Pd6In2Sb (palladium indium antimonide) (space group P-62m)
functional: r²SCAN
Pd–Sb nearest-neighbor distance: 2.65 Å
Pd–In nearest-neighbor distance: 2.67 Å

CsAgFe2I8 (cesium silver iron iodide) (space group P-3)
functional: r2SCAN+U+rVV10
Fe–I nearest-neighbor distance: 2.55 Å
Ag–I nearest-neighbor distance: 3.00 Å
Cs–I nearest-neighbor distance: 4.15 Å

Zr4Ni intermetallic (space group I4/mmm)
functional: r²SCAN
Zr–Ni nearest-neighbor distance: 2.78 Å
NN Zr–Zr separation: 3.16 Å

LiCa2AcSe4 (lithium calcium actinium selenide) (space group P2/m)
functional: r2SCAN+rVV10
Ca–Se nearest-neighbor distance: 2.91 Å
Li–Se nearest-neighbor distance: 2.95 Å
Ac–Se nearest-neighbor distance: 3.03 Å

SrAgAu2Zn intermetallic (space group I-4m2)
functional: r²SCAN
Ag–Au nearest-neighbor distance: 2.72 Å
Au–Zn nearest-neighbor distance: 2.72 Å
Sr–Au nearest-neighbor distance: 3.30 Å

HfRhPtIn intermetallic (space group I-4m2)
functional: r²SCAN
Hf–Pt nearest-neighbor distance: 2.84 Å
Hf–Rh nearest-neighbor distance: 2.84 Å
Rh–In nearest-neighbor distance: 2.84 Å

CeH2Cl6 (space group C2/c)
functional: r2SCAN+rVV10
H–Cl nearest-neighbor distance: 1.29 Å
Ce–Cl nearest-neighbor distance: 2.50 Å

CuAl intermetallic (space group C2/m)
functional: r²SCAN
Cu–Al nearest-neighbor distance: 2.56 Å